Computed values

Crystal; Symmetry; Case; Theory; Change in electron potential energy across the fault in the direction of the cation face [eV]
SiC; F-43m; coherent twin boundary on (111), a rotation twin, under 2% tensile biaxial strain in the plane; LDA on r2SCAN geometries; 0.140
BAs; F-43m, cubic; coherent (111) twin boundary, rotational twin, εxx = εyy = +2% (x, y in the twin plane); HSE06 on r2SCAN geometries; -0.038
CdSe; P6_3mc, hexagonal; I1 stacking fault on (0001); LDA on r2SCAN geometries; -0.019
ZnS; P6_3mc, hexagonal; I1 stacking fault on (0001); LDA on r2SCAN geometries; -0.004
BN; F-43m; inclusion of four hexagonally stacked layers on (111), both faces together; PBEsol on r2SCAN geometries; 0.169
CdS; F-43m, cubic; four-layer hexagonal inclusion on (111), both interfaces combined; HSE06 on r2SCAN geometries; 0.156
InP; F-43m, cubic; coherent (111) twin boundary, rotational twin; LDA on r2SCAN geometries; 0.008
InSb; F-43m, cubic; intrinsic SF on (111), normal strain of −3% across the plane (negative = compressive), σ⊥ held at the resulting value and its work included; PBEsol on r2SCAN geometries; -0.001
CdTe; F-43m, cubic; coherent (111) twin boundary, rotational twin, εzz = +3% (z normal to the twin plane), with the work term at that fixed stress included; HSE06 on r2SCAN geometries; 0.007
ZnSe; F-43m, cubic; coherent (111) twin boundary, rotational twin, εzz = +3% (z normal to the twin plane), with the work term at that fixed stress included; PBEsol on r2SCAN geometries; 0.003
GaN; P6_3mc, hexagonal; (0001) intrinsic stacking fault with ...ABABCACA... stacking; LDA on r2SCAN geometries; -0.178
BeSe; F-43m, cubic; extrinsic-type stacking fault on the (111) plane; HSE06 on r2SCAN geometries; -0.009
AlN; P6_3mc, hexagonal; I1 stacking fault on (0001), 2% biaxial tensile strain in the plane; PBEsol on r2SCAN geometries; -0.347
BeTe; F-43m, cubic; three-layer twin on (111), both interfaces combined; HSE06 on r2SCAN geometries; -0.041
ZnO; P6_3mc, hexagonal; I1 stacking fault on (0001), 2% biaxial compressive strain in the plane; PBEsol on r2SCAN geometries; -0.048
GaP; P63mc; I3 (T2) stacking fault on (0001); LDA on r2SCAN geometries; 0.014